Computed values

formula; case; method; remark; result
MgCl2(10-14) slab; reaction MgI* + Cl* + HI(g) → MgI2* + HCl(g) at a top Mg atom (originally bonded to 5 Cl), 1.56 nm² slab cell; ωB97M-V//r²SCAN+rVV10; not checked against measurements; reaction energy of the ligand's uptake 0.11 eV
dissociation of adsorbed CH2C(C)O into adsorbed CHC(C)O and H on Mo(111); -; optB88-vdW//rev-vdW-DF2; the same calculation in rev-vdW-DF2 missed its lab check; activation energy from the adsorbed reactant 1.07 eV
aqueous-phase H2SO4 attack cleaving the Ti–N linkage of the Ti(OH)3-NHTi(OH)3 cluster representing an oxidized titanium nitride surface; reactants plus 3 explicit H2O, preformed etchant complex conc. 1 M, incoming group attaches to the metal first; ωB97M-V/SMD//B3LYP-D4; "this method missed its lab check; includes the metal's uptake of water; the metal may hold too few waters; forms with a further bridge, which can be much lower, were left out"; "G_rel of the reactant complex (RC) at 25 °C, with the infinitely separated reactants set to zero -55.8 kJ/mol; Gibbs free energy of the first transition state (Ti-O bond formation) relative to the separated reactants at 25 °C -50.1 kJ/mol; free energy of intermediate 1 (bond not yet cleaved, new ligand other than water bound to the metal) at 25 °C with respect to the separated reactants -96.2 kJ/mol; ΔG(separated reactants → transition state 2) for forming the Ti–O bond at 25 °C -67.0 kJ/mol; G_rel of intermediate 2 after coordination of a new non-water ligand to the metal and before bond cleavage (25 °C, reference: separated reactants) -95.8 kJ/mol; free energy of the product complex with respect to the isolated reactants at 25 °C -135.6 kJ/mol"
single Cr atom on freestanding 1T-TiS2 monolayer with two S vacancies at nearest sites on opposite faces; -; RPBE on r²SCAN+rVV10 geometries; "not checked against measurements; the empty opening is metastable; assumes that the spin changes freely; a lower state that displaces an atom of the sheet isn't counted; a site away from the opening is lower"; penetration barrier through the sheet from the most stable site 1.26 eV